Computed values

crystal, symmetry, case, functional, remark, result
hafnium oxide (HfO2), "Pca2_1, orthorhombic", Sr atom occupying a Hf lattice site next to a Si atom occupying a Hf lattice site, HSE06, -, "binding energy of the complex (Fermi energy at mid-gap, energy cost of separating the pair) 0.86 eV"
ordered Mg0.5Zn0.5O, "R-3m, rhombohedral", "O vacancy, at the allowed chemical potentials that minimize its formation energy", r²SCAN with HSE06 band edges, further charges may be stable, energy of formation for net charge +2 with the electron chemical potential at the VBM -3.26 eV; energy of formation for net charge +1 with the electron chemical potential at the VBM -0.59 eV; energy of formation for net charge 0 with the electron chemical potential at the VBM 2.33 eV
L12 FePt3 (110) surface, -, FePt termination above 2 Pt, r2SCAN, -, E_vac − EF 4.6 eV
InRuO4, "P2_1/c, monoclinic", "O diffusion via vacancies, ion charge: -2, path: the easiest", r²SCAN on a learned potential's paths, -, migration energy barrier 0.69 eV
Ag2MgSiS4, "I-4, tetragonal", "Mg-on-Ag antisite, 2a site at x = 0, y = 0, z = 0, growth conditions giving the lowest defect formation energy", r²SCAN with HSE06 band edges, -, energy of formation for net charge +1 with the electron chemical potential at the VBM -0.66 eV; energy of formation for net charge 0 with the electron chemical potential at the VBM 2.21 eV; energy of formation for net charge -1 with the electron chemical potential at the VBM 5.47 eV
AuIn5Te8, C2, "(100) surface, ending in 2 Te (out of InTe2) over In (out of InTe2) and Te, from the bulk band edges", r²SCAN+rVV10, -, EA 4.7 eV
Bi2O2(SO4), "C2/c, monoclinic", "O vacancy, Wyckoff position 8f (0.25, 0.47, 0.62), at the chemical potential limit most favorable to the defect", r²SCAN with HSE06 band edges, further charges may be stable, defect formation energy E^f for a mid-gap Fermi level 1.20 eV
Tb2Ti2O5S2, "I4/mmm, tetragonal", Tb vacancy, r²SCAN with HSE06 band edges, further charges may be stable; 4f levels left out, (+/3-) charge transition level above the VBM 0.85 eV; (+/3-) charge transition level below the CBM 1.04 eV
BaTi0.5Nb0.5O3, "Pm-3m, cubic", chemically disordered alloy, r2SCAN, -, enthalpy of mixing -17.3 meV/atom; interaction parameter Ω -0.346 eV per shared site; spin magnetisation per atom 0.00 μ_B/atom; ρ 6.39 g/cm³; (V − V_Vegard)/V_Vegard 0.2 %
Y6TeO12, R-3, "Cl on O's site, site 18f at 0.04 0.18 0.89", r²SCAN with HSE06 band edges, -, "zero-phonon line for hole capture in charge state -1 2.81 eV; Franck–Condon shift for hole capture at charge -1 1.14 eV; ⟨ħω⟩ (h⁺ capture, initial q = -1) 52 meV; lower-bound Huang-Rhys factor for capture of a hole by the defect with charge -1 21.7; classical barrier ΔEb for non-radiative hole capture in the -1 charge state 0.61 eV; PL band maximum ħω_max for radiative capture of a VBM hole in charge state -1 1.67 eV"
Ba2PtO3, Immm, "(110) surface, ending in O over Ba2PtO2", r2SCAN, -, E_vac − EF 4.0 eV
AgGa0.75In0.25Se2, "I-42d, tetragonal", chemically disordered alloy, r²SCAN+rVV10, -, E_form -0.5 eV per atom
Ca2LaNbO6, Pc, "F on O's site, site 2a at 0.97 0.47 0.81, in the growth that favours it most", r²SCAN with HSE06 band edges, further charges may be stable, energy of formation for net charge +1 with the electron chemical potential at the VBM -3.26 eV; energy of formation for net charge 0 with the electron chemical potential at the VBM 0.96 eV
La3Y2Mg3 (011) surface, "Immm, orthorhombic", "Mg termination above La and Y and, on the other side, La termination above Y", r2SCAN, -, mean specific surface energy 0.90 J m⁻²; mean tensile surface stress τ (in-plane average) 0.6 N/m
copper(II) hexafluoroantimonate (CuSb2F12), "P-1, triclinic", "(010) slab, 2 F (out of 6 F) termination above Sb, 4 F (out of 6 F) and Cu, from the bulk band edges", HSE06, -, EA 7.0 eV
iron(II) oxide (FeO), "C2/c, monoclinic", "(111) slab, O termination above 2 Fe", r²SCAN+U, -, E_surf 0.9 J m⁻²
hafnium silicate (HfSiO4), "I4_1/amd, tetragonal", Si vacancy next to a Ti atom occupying a Hf lattice site, HSE06, Ti_Hf–v_Si(-4) may not be converged; Ti_Hf–v_Si can rearrange into a lower defect, total magnetic moment in charge state -4 0 μB
Mg2CdZnS4, I-42m, Li on Zn's site, DD-RSH-CAM, -, (+/-) charge transition level above the VBM 1.26 eV; (+/-) charge transition level below the CBM 3.04 eV
Pr4Ga2O9, P21/c, "Er on Pr's site, site 4e at 0.47 0.59 0.19", r²SCAN with HSE06 band edges, -, luminescence band width at 300 K for capture of an electron by the defect with charge +1 0.67 eV
ScTaGe (101) surface, "P4/nmm, tetragonal", Ge termination above Ta, r2SCAN, -, E_surf 2.2 J m⁻²
Ga4SbAs3, P-43m, "(110) surface, ending in Ga2As2 over Ga2SbAs, from the bulk band edges", HSE06, -, E_vac − E_VBM 5.1 eV
AgRhF6, P-1, "(10-1) surface, ending in F over 2 F", r2SCAN, -, local moment on the silver atoms nearest the surface 0.34 μB; local moment on the rhodium atoms nearest the surface 0.73 μB
rubidium dodecahydro-closo-dodecaborate (Rb2B12H12), "Fm-3, cubic", "(110) slab, H (out of B2H3) termination above 2 H, B, B2H2 (out of B2H3) and B2H, from the bulk band edges", r2SCAN, -, EA 1.6 eV
C8HN4O2Rb (001) surface, "P2_1/c, monoclinic", "N termination above C, from the bulk band edges", HSE06, -, EA 4.8 eV